Computed values

Formula  Case  Functional  Result
bare Mo(110)  C atom (bonded to 3 H and N; one of 8 alike) of intact adsorbed Zr(NMe2)4, coverage 0.89 per nm²  r2SCAN on r2SCAN+rVV10 geometries  Bader charge of C (ground state) 0.32 e; Bader charge of C (with the core hole, counting its charge) -0.82 e; adsorbate's gain of Bader electrons with the core hole (which overstates the charge transfer) 0.60; range of the initial-state C 1s shifts over the like atoms (highest less lowest) 0.49 eV
clean α-Al2O3(0001)  C atom (bonded to O and Co; one of 2 alike) of intact adsorbed CoCp(CO)2, coverage 0.73 × 10¹⁴ cm⁻²  r2SCAN on r2SCAN+rVV10 geometries  Bader charge of C (ground state) 0.93 e